Simulation summary

Crystal; Symmetry; System; Theory; Remark; Result; measured
rhombohedral KTcCl6; R-3m; -; r2SCAN; -; mean atomic volume 26 Å^3/atom; -
CuNb; Pm-3m; -; r2SCAN; without LO-TO splitting; highest phonon wavenumber at q = 0 (without LO–TO splitting) 159 cm-1; -
cubic ZrO2; -; -; PET-OMat-S (machine-learned potential); -; bulk modulus K 236 GPa; ZrO2 (cubic, Fm-3m): bulk modulus 239 GPa (film, nanostructure, nanocrystalline, 5-10 nm grains, stabilizer-free, derived from indentation, nanoindentation)
orthorhombic Ni2Si; -; biaxially strained by -0.75% in the (100) plane; HSE06; -; calculated band gap Eg 0.0 eV; unstrained Ni2Si (Pnma): band gap 0 eV (metallic, no gap)
hexagonal ReCoGe; P-62m; -; PBEsol+SOC; -; "mean density of states in a window of roughly ±0.2 eV centred on EF 0.988 states/eV per atom; maximum atom-resolved spin moment 0.384 Bohr magnetons; largest absolute orbital contribution to an atom's magnetic moment 0.032 Bohr magnetons"; -
monoclinic Zr2NbSnS8; P2/m; -; HSE06+D3(BJ); without LO-TO splitting; highest phonon wavenumber at q = 0 (without LO–TO splitting) 376 cm-1; -
trigonal Ta3Si5C8; P3m1; -; PET-OMat-S (machine-learned potential); without LO-TO splitting; highest phonon wavenumber at q = 0 (without LO–TO splitting) 808 cm-1; -
monoclinic Y6Te2S; C2/m; -; vdW-DF-C09; doubtful: the cell's symmetry or starting geometry may have kept it from a lower structure; mean density of states in a window of roughly ±0.2 eV centred on EF 1.205 states/eV per atom; -
cubic ordered RbMg0.5Cd0.5F3; Fm-3m; -; PBEsol+D3; doubtful: it includes the strain energy of another functional's geometry; ΔHf -3.1 eV atom⁻¹; -
orthorhombic CTe2; Pbcn; -; r²SCAN+D3(BJ); doubtful; me* 0.70 m_0; -
triclinic AgGaSO; P1; P1 site ordering, fraction of unlike pairs = 55%; r2SCAN; doubtful: a label or description may not fit the structure that was computed; "strong-absorption onset (α = 10 μm⁻¹) 2.981 eV; reflectance (589 nm) 18.78 %; n at 589 nm 2.515; k at 589 nm 0.174; n at 193 nm 2.335; k at 193 nm 1.271"; -
orthorhombic ordered SnS0.5Se0.5; Pmc2_1; -; r²SCAN+rVV10; -; "density ρ 5.565 g/cm³; average distance from each atom to its closest neighbor 2.663 Å; lattice parameter a 4.038 Å; unit-cell parameter b 4.533 Å; c-axis length 11.36 Å; mean distance between the tin site and the 3 closest atoms 2.706 Å"; -
Zr3Ta5N8; Amm2; -; PBEsol; -; "mean density of states in a window of roughly ±0.4 eV centred on EF 0.331 states/eV per atom; G_VRH 190.3 GPa; VRH-averaged elastic modulus E 477.1 GPa; VRH Poisson's ratio 0.253; polycrystalline longitudinal elastic wave velocity vl 6.840 km s⁻¹; shear sound speed (polycrystalline) 3.931 km s⁻¹"; -
CsAgBr2; P4/nmm; -; WC; -; me* 0.26 m_0; -
tetragonal Rb2MnBr4; I4/mmm; -; r²SCAN+rVV10; not the ground state; ΔHf -1.9 eV atom⁻¹; -
rhombohedral Mg2Sc3MnS8; R-3m; -; LDA+SOC; -; "mean density of states in a window of roughly ±0.4 eV centred on EF 0.223 states/eV per atom; maximum atom-resolved spin moment 3.513 Bohr magnetons; largest absolute orbital contribution to an atom's magnetic moment 0.002 Bohr magnetons"; -
orthorhombic PbS; Cmcm; -; r²SCAN+rVV10; -; reciprocal of the direction-averaged inverse hole effective mass 0.226 m_0; PbS (Fm-3m): hole mass 0.1 m_e (approximate)
FePd4Si2; R-3m; -; PET-OMat-S (machine-learned potential); -; lowest optical phonon frequency at Γ (imaginary shown as negative) 87.40 cm-1; -
tetragonal InGa6P7; I-4m2; biaxially strained by -1% in the (110) plane; HSE06; -; mean atomic volume 21 Å^3/atom; -
trigonal AgSnSb; P3m1; biaxially strained by -0.5% in the (0001) plane; HSE12s; -; calculated band gap Eg 0.0 eV; -
Co7Ni2; P-31m; -; r2SCAN; -; "shear sound speed (polycrystalline) 3.275 km s⁻¹; Debye temperature derived from elastic moduli 494.9 K"; -
cubic Mn4N; Pm-3m; under uniaxial strain of -0.8% in the [111] direction; HSE06; doubtful; "elastic strain energy 0.524 meV atom⁻¹; σ (uniaxial, tension positive) -1.349 GPa"; -
CrOCl; -; sheet, +0.5% uniaxial strain in its plane, at right angles to a shortest lattice vector; HSE06; -; calculated band gap Eg 3.4 eV; -
rhombohedral Cr3Mo3Sn2; R-3; -; SevenNet-l3i5 (machine-learned potential); -; ΔHf 0.1 eV atom⁻¹; -